Computed values

## niobium rhodium silicide (NbRhSi) in Pnma, (012) face
r2SCAN meta-GGA results
surface energy: 2.6 J/m²